Simulation summary

According to HSE06 ΔSCF on r²SCAN+rVV10 geometries, a C atom (in C9H21O3Ti; bonded to 3 H and C; one of 6 alike) of the adsorbed product of the step O-SiMe3* + Ti(OiPr)4 → O-Ti(OiPr)3* + SiMe3(OiPr) (earlier: SiMe3(NMe2) binds at O-H and loses NMe2 as HNMe2) on (101) surface of α-cristobalite SiO2 with a single-silanol density of 4.9 nm⁻² (coverage 0.61 × 10¹⁴ cm⁻²) (remark: not checked against measurements; the product may have lower forms) has a core-level C 1s binding-energy shift (relative to C bonded to 3 H and C in gaseous Ti(OiPr)4) of 0.09 eV.

At the r²SCAN ΔSCF on r²SCAN+rVV10 geometries level, a C atom (in C12H14Hf; bonded to 3 H and C; 2.4 Å above the adsorbate-free surface's top heavy atom) of the adsorbed product of the step O-H* + O-Hf(MeCp)2(OMe)* → (O)2Hf(MeCp)2* + MeOH (earlier: Hf(MeCp)2Me(OMe) binds at O-H and loses Me as CH4) on hydroxylated (-111) surface of monoclinic HfO2 with 2.3 terminal and 2.3 bridging OH groups per nm² (coverage 0.76 × 10¹⁴ cm⁻²) (remark: not checked against measurements; the product may have lower forms) shows a core-level C 1s binding-energy shift (relative to C bonded to 3 H and C in gaseous Hf(MeCp)2Me(OMe)) of -0.33 eV.

According to r²SCAN ΔSCF on r²SCAN+rVV10 geometries, a C atom (bonded to 2 H, O and C; one of 4 alike) of intact adsorbed Si(OEt)4 on hydroxylated monoclinic ZrO2(-111), with 4.5 bridging OH per nm² (coverage 0.75 per nm²) (remark: not checked against measurements; a bond of the surface opens) has a C 1s binding energy shift relative to gas-phase Si(OC2H5)4 (C bonded to 2 H, O and C) of -0.58 eV, an initial-state part of the C 1s shift (relative to C bonded to 2 H, O and C in gaseous Si(OEt)4) of 0.64 eV and a final-state (screening) part of the C 1s shift (relative to C bonded to 2 H, O and C in gaseous Si(OEt)4) of -1.22 eV.

At the r²SCAN ΔSCF on r²SCAN+rVV10 geometries level, a C atom (in C16H41HfN4; bonded to 2 H, N and C; C-N 1.46 Å, C-C 1.53 Å; one of 7 alike) of reacted Hf(NEt2)4 (turned into C16H41HfN4 (with H from the slab, on O)) on amorphous Al2O3 with a surface OH density of 7.2 nm⁻² (coverage 0.45 × 10¹⁴ cm⁻²) (remark: not checked against measurements; one small patch, and a learned potential made the glass; the surface is metastable, as it has a lower form; other products may be lower) shows a core-level C 1s binding-energy shift (relative to C bonded to 2 H, N and C in gaseous Hf(NEt2)4, a mean over 8 such atoms) of -0.32 eV, an initial-state part of the C 1s shift (relative to C bonded to 2 H, N and C in gaseous Hf(NEt2)4, a mean over 8 such atoms) of 0.30 eV and a final-state (screening) part of the C 1s shift (relative to C bonded to 2 H, N and C in gaseous Hf(NEt2)4, a mean over 8 such atoms) of -0.62 eV.